Simulation summary

Calculations on an N atom (bonded to N, and to 3 Al of the surface) of intact adsorbed N2O on bare Al(111) slab (adsorbate coverage of 0.91 per nm²) with RPBE ΔSCF on r²SCAN+rVV10 geometries (remark: not checked against measurements; at best metastable, as a reacted form is lower) yield a core-level N 1s binding-energy shift (relative to N bonded to N in gaseous N2O, after adding the adsorbate-free surface's work function) of -6.36 eV. With PBEsol ΔSCF on r²SCAN geometries, we obtain for the complex formed by substitutional Ca on the Al site and a N-site vacancy in AlN (charge +2, atom: N with 3 Al at 1.83 to 1.84 Å and 1 Ca at 2.21 Å, 2.2 Å from the defect) (remark: such values missed their lab check) a core-level N 1s binding-energy shift (relative to the perfect crystal) of -0.15 eV. Calculations on an N atom (in C2H6N; bonded to 2 C, and to 2 Ru of the surface) of the adsorbed product of the step Ta(NMe2)5 → Ta(NMe2)4* + NMe2* on bare Ru(0001) slab (adsorbate coverage of 0.99 per nm²) with r²SCAN ΔSCF on r²SCAN+rVV10 geometries (remark: not checked against measurements; the product may have lower forms) yield a core-level N 1s binding-energy shift (relative to N bonded to 2 C and Ta in gaseous Ta(NMe2)5, a mean over 5 such atoms, after adding the adsorbate-free surface's work function) of 0.75 eV, an initial-state part of the N 1s shift (relative to N bonded to 2 C and Ta in gaseous Ta(NMe2)5, a mean over 5 such atoms, after adding the adsorbate-free surface's work function) of 3.12 eV and a final-state (screening) part of the N 1s shift (relative to N bonded to 2 C and Ta in gaseous Ta(NMe2)5, a mean over 5 such atoms, after adding the adsorbate-free surface's work function) of -2.37 eV. With r²SCAN ΔSCF on HSE06 geometries, we obtain for an N atom (bonded to 3 Si at 1.75 to 1.76 Å; 4.8 Å from the defect's centre; 5.0 Å into the amorphous Si3N4 from the other interface) at an N vacancy (charge -3; 6.2 Å into the amorphous Si3N4 from the interface) in a stack of SiO2 on Si3N4 (remark: atoms' shifts narrowly missed their lab check; one small model of the interface; not converged with the cell's size) a core-level N 1s binding-energy shift (relative to the mean line inside the amorphous Si3N4 without the defect) of -1.09 eV. With HSE06 ΔSCF on r²SCAN geometries, we obtain for the complex formed by a N-site vacancy and an interstitial H atom in GaN (charge +2, atom: N with 4 Ga at 1.88 to 2.00 Å, 3.2 Å from the defect) (remark: such values missed their lab check; the H fills the vacancy) a core-level N 1s binding-energy shift (relative to the perfect crystal) of 1.00 eV. With RPBE ΔSCF on r²SCAN+rVV10 geometries, we obtain for an N atom (bonded to 2 C and Hf) of intact adsorbed Hf(NEtMe)4 on bare Mo(110) slab (adsorbate coverage of 0.65 per nm²) (remark: not checked against measurements; the hole is probably overscreened in this small cell; a charge-transfer final state, so the main line may lie higher) a core-level N 1s binding-energy shift (relative to N bonded to 2 C and Hf in gaseous Hf(NEtMe)4, after adding the adsorbate-free surface's work function) of -0.10 eV. With HSE06 ΔSCF on r²SCAN+rVV10 geometries, we obtain for an N atom (in C6H18N3Si; bonded to 2 C and Si, and to Si of the surface; N-C 1.49 Å, N-Si 2.09 Å, N-surface Si 1.80 Å) of reacted SiH(NMe2)3 (split into C6H18N3Si (on N and Si) and H (on N)) on bare β-Si3N4(0001) (coverage 0.67 per nm²) (remark: not checked against measurements; the surface is metastable, as it has a lower form; other products may be lower) a core-level N 1s binding-energy shift (relative to N bonded to 2 C and Si in gaseous SiH(NMe2)3) of 1.22 eV. Calculations on an N atom (bonded to 4 Ga at 1.88 to 1.98 Å; 3.2 Å from the defect's centre; 1.6 Å into the GaN from the interface at the Ga face (0001) of GaN) at an N vacancy with added F (charge +2; 1.6 Å into the GaN from the interface at the Ga face (0001) of GaN) in a stack of pseudomorphic Al0.25Ga0.75N on GaN(0001) with HSE06 ΔSCF (remark: atoms' shifts narrowly missed their lab check; one small model of the interface; the alloy is an ordered stand-in) yield a core-level N 1s binding-energy shift (relative to the mean line inside the GaN without the defect) of 0.98 eV. With HSE06 ΔSCF on r²SCAN+rVV10 geometries, we obtain for an N atom (in C6H16NSi; bonded to 2 C and Si, and to Ga of the surface) of reacted SiH3(NiPr2) (split into C6H16NSi (on Ga and O) and H (on Ga)) on bare β-Ga2O3(010) (coverage 0.73 per nm²) (remark: not checked against measurements; the surface is metastable, as it has a lower form; other products may be lower) a core-level N 1s binding-energy shift (relative to N bonded to 2 C and Si in gaseous SiH3(NiPr2)) of 0.92 eV. Calculations on an N atom (in C10H31N5Ta; bonded to H, 2 C and Ta; donating an H bond to O) of reacted Ta(NMe2)5 (turned into C10H31N5Ta (with H from the slab, on Ga and O)) on amorphous InGaZnO4 bearing 6.9 OH groups per square nanometer (adsorbate coverage of 0.86 per nm²) with r²SCAN ΔSCF on r²SCAN+rVV10 geometries (remark: not checked against measurements; one small patch, and a learned potential made the glass; the surface is metastable, as it has a lower form; other products may be lower) yield a core-level N 1s binding-energy shift (relative to N bonded to 2 C and Ta in gaseous Ta(NMe2)5, a mean over 5 such atoms) of 0.97 eV, an initial-state part of the N 1s shift (relative to N bonded to 2 C and Ta in gaseous Ta(NMe2)5, a mean over 5 such atoms) of 1.45 eV and a final-state (screening) part of the N 1s shift (relative to N bonded to 2 C and Ta in gaseous Ta(NMe2)5, a mean over 5 such atoms) of -0.48 eV. Calculations on an N atom (bonded to 1 H at 1.01 Å and 3 Ga at 1.93 to 1.95 Å; bonded to the added H; 0.9 Å into the GaN from the interface at the N face (000-1) of GaN) at interstitial H (charge +1; 0.1 Å into the amorphous SiO2 from the interface at the N face (000-1) of GaN) in a stack of SiO2 on the polar faces of GaN with r²SCAN ΔSCF on HSE06 geometries (remark: atoms' shifts narrowly missed their lab check; one small model of the interface) yield a core-level N 1s binding-energy shift (relative to the same atom without the defect) of 0.65 eV. With r²SCAN ΔSCF on r²SCAN+rVV10 geometries, we obtain for an N atom (in C16H41HfN4; bonded to H, 2 C and Hf) of reacted Hf(NEt2)4 (turned into C16H41HfN4 (with H from the slab, on O)) on Si(100)(2×1) with 0.5 ML OH and 0.5 ML H paired on each dimer, with OH confined to one side of the row (adsorbate coverage of 0.42 per nm²) (remark: not checked against measurements; the surface is metastable, as it has a lower form; other products may be lower) a core-level N 1s binding-energy shift (relative to N bonded to 2 C and Hf in gaseous Hf(NEt2)4) of 1.58 eV, an initial-state part of the N 1s shift (relative to N bonded to 2 C and Hf in gaseous Hf(NEt2)4) of 2.14 eV and a final-state (screening) part of the N 1s shift (relative to N bonded to 2 C and Hf in gaseous Hf(NEt2)4) of -0.56 eV. With HSE06 ΔSCF on r²SCAN+rVV10 geometries, we obtain for an N atom (bonded to 2 C and Hf; N-C 1.45 Å, N-Hf 2.07 Å; one of 2 alike) of intact adsorbed Hf(NMe2)4 on hydroxylated monoclinic (-111) HfO2 with surface densities of 2.3 × 10¹⁴ cm⁻² terminal OH, 2.3 × 10¹⁴ cm⁻² bridging OH and 2.3 × 10¹⁴ cm⁻² H2O (adsorbate coverage of 0.76 per nm²) (remark: not checked against measurements; at best metastable, as a reacted form is lower; a bond of the surface opens) a core-level N 1s binding-energy shift (relative to N bonded to 2 C and Hf in gaseous Hf(NMe2)4) of -0.79 eV. With r²SCAN ΔSCF on r²SCAN+rVV10 geometries, we obtain for an N atom (bonded to 2 C and Hf; one of 2 alike) of intact adsorbed HfCp(NMe2)3 on bare Si0.5Ge0.5(100), with buckled dimers (p(2×2)) (coverage 0.82 per nm²) (remark: not checked against measurements; one random arrangement of the alloy; partly dissociated, with a bond stretched by over 18%; at best metastable, as a reacted form is lower) a core-level N 1s binding-energy shift (relative to N bonded to 2 C and Hf in gaseous HfCp(NMe2)3, a mean over 3 such atoms) of -0.29 eV, an initial-state part of the N 1s shift (relative to N bonded to 2 C and Hf in gaseous HfCp(NMe2)3, a mean over 3 such atoms) of 1.23 eV and a final-state (screening) part of the N 1s shift (relative to N bonded to 2 C and Hf in gaseous HfCp(NMe2)3, a mean over 3 such atoms) of -1.52 eV. With PBEsol ΔSCF on r²SCAN geometries, we obtain for the complex formed by substitutional Al on the B site and a N-on-B antisite defect in h-BN (space group P63/mmc) (at the measured lattice, charge 0, atom: N with 3 N at 1.42 to 1.50 Å, part of the defect) (remark: such values missed their lab check) a core-level N 1s binding-energy shift (relative to the perfect crystal) of 3.29 eV. With RPBE ΔSCF on r²SCAN+rVV10 geometries, we obtain for an N atom (in C6H14N; bonded to 2 C, and to 2 W of the surface) of the adsorbed product of the step SiH3(NiPr2) → SiH3* + NiPr2* on p(2×1)-O/W(110) (0.5 ML, threefold hollow) (adsorbate coverage of 0.88 per nm²) (remark: not checked against measurements; the product may have lower forms) a core-level N 1s binding-energy shift (relative to N bonded to 2 C and Si in gaseous SiH3(NiPr2), after adding the adsorbate-free surface's work function) of -0.71 eV.